First-principles data

Ag on Al's site in Al7BN8 (Cm) (an ordered alloy, on the 4b site with 4 N neighbours at a mean 1.90 Å) was studied in r²SCAN, where its shortest Ag–N bond length, q = +3 equals 2.06 Å, its off-center displacement of Ag (charge state +3) equals 0.50 Å, its shortest Ag–N bond length, q = +2 equals 2.10 Å, its off-center displacement of Ag (charge state +2) equals 0.31 Å, its shortest Ag–N bond length, q = -1 equals 2.13 Å and its off-center displacement of Ag (charge state -1) equals 0.24 Å.
Within HSE06, the Ag_Al defect in scandium aluminum nitride (ScAl7N8) (Cm) (an ordered alloy, on the 2a site with 4 N neighbours at a mean 1.91 Å) is found to have a shortest Ag–N bond length, q = 0 of 2.13 Å, an off-center displacement of Ag (charge state 0) of 0.13 Å, a shortest Ag–N bond length, q = -1 of 2.14 Å, an off-center displacement of Ag (charge state -1) of 0.10 Å, a shortest Ag–N bond length, q = -2 of 2.24 Å and an off-center displacement of Ag (charge state -2) of 0.15 Å.